Calculated properties

Task: estimate the DFT (r2SCAN) result for cubic ZnS (F-43m) with I/(I+S) = 6.25% (1.6×10²¹ cm⁻³) (periodically doped with neutral impurities, r2SCAN cell parameters from before doping, excluding SOC) (remark: the same calculation in HSE06 missed its lab check; the sampled k-points may miss some valleys).
Answer: optical band gap widening (undoped host, same electron concentration, jellium background) 1.297 eV, Drude effective mass of the pure host with as many conduction electrons on a homogeneous positive background 0.504 m_0 and unscreened ωp of the jellium-compensated pristine host at equal electron concentration 2.09 eV

Task: estimate the LAK on r2SCAN geometries result for AlN (P63mc) at a doping level of 3.0×10²¹ cm⁻³ (6.25% substitution of N by O) (periodically doped with neutral impurities, r2SCAN cell parameters from before doping, excluding SOC) (remark: the same calculation in HSE06 missed its lab check).
Answer: Burstein–Moss shift of the undoped host at the same electron concentration in the rigid-band approximation 1.119 eV, rigid-band electron optical effective mass of the undoped host at equal carrier density 0.553 m_0 and ħω_p (unscreened, undoped host in the RBA, equal electron density) 2.74 eV

Task: estimate the HSE06 on r2SCAN geometries result for InP (F-43m) with Hg on 3.12% of the In sites (6.1×10²⁰ cm⁻³) (periodic array of neutral dopants, at the undoped r2SCAN+rVV10 lattice, no spin-orbit coupling) (remark: this method missed its lab check).
Answer: optical bandgap increase with EF lowered rigidly in the undoped host bands to give the same hole count 0.337 eV, plasma effective mass of holes (undoped host, rigid bands, same carrier density) 0.496 m_0 and unscreened plasma energy of the undoped host in the rigid-band approximation at the same hole concentration 1.31 eV

Q: What does TASK on r2SCAN geometries give for InSb (space group F-43m) doped with 4.5×10²⁰ cm⁻³ C occupying 3.12% of the Sb sublattice (periodic dopant array, charge state q = 0, cell fixed to the undoped r2SCAN+rVV10 lattice, no SOC) (remark: the same calculation in HSE06 missed its lab check)?
A: The optical bandgap increase with EF lowered rigidly in the undoped host bands to give the same hole count is 0.407 eV, the plasma effective mass of holes (undoped host, rigid bands, same carrier density) is 0.362 m_0 and the unscreened plasma energy of the undoped host in the rigid-band approximation at the same hole concentration is 1.31 eV.

Q: What does DFT (r2SCAN) give for CdTe (space group F-43m) doped with 4.5×10²⁰ cm⁻³ Al occupying 3.12% of the Cd sublattice (periodic dopant array, charge state q = 0, cell fixed to the undoped r2SCAN+rVV10 lattice, no SOC) (remark: the same calculation in HSE06 missed its lab check)?
A: The Burstein–Moss shift of the undoped host at the same electron concentration in the rigid-band approximation is 1.109 eV, the rigid-band electron optical effective mass of the undoped host at equal carrier density is 0.360 m_0 and the ħω_p (unscreened, undoped host in the RBA, equal electron density) is 1.31 eV.

Task: estimate the DFT (r2SCAN) result for InP (F-43m) with Hg on 6.25% of the In sites (1.2×10²¹ cm⁻³) (periodic array of neutral dopants, at the undoped r2SCAN+rVV10 lattice, no spin-orbit coupling) (remark: the same calculation in HSE06 missed its lab check).
Answer: optical bandgap increase with EF lowered rigidly in the undoped host bands to give the same hole count 0.519 eV, plasma effective mass of holes (undoped host, rigid bands, same carrier density) 0.540 m_0 and unscreened plasma energy of the undoped host in the rigid-band approximation at the same hole concentration 1.77 eV

Task: estimate the TASK on r2SCAN geometries result for GaN (P63mc) at a doping level of 1.2×10²¹ cm⁻³ (2.78% substitution of Ga by Zr) (periodically doped with neutral impurities, r2SCAN cell parameters from before doping, excluding SOC) (remark: the same calculation in HSE06 missed its lab check).
Answer: Burstein–Moss shift of the undoped host at the same electron concentration in the rigid-band approximation 1.516 eV, rigid-band electron optical effective mass of the undoped host at equal carrier density 0.445 m_0 and ħω_p (unscreened, undoped host in the RBA, equal electron density) 1.95 eV

Task: estimate the HSE06 on r2SCAN geometries result for GaSb:C (F-43m, [C] = 1.1×10²¹ cm⁻³, 6.25% of the Sb sublattice) (periodic dopant array, charge state q = 0, cell fixed to the undoped r2SCAN+rVV10 lattice, no SOC) (remark: this method missed its lab check).
Answer: optical bandgap increase with EF lowered rigidly in the undoped host bands to give the same hole count 0.694 eV, plasma effective mass of holes (undoped host, rigid bands, same carrier density) 0.349 m_0 and unscreened plasma energy of the undoped host in the rigid-band approximation at the same hole concentration 2.08 eV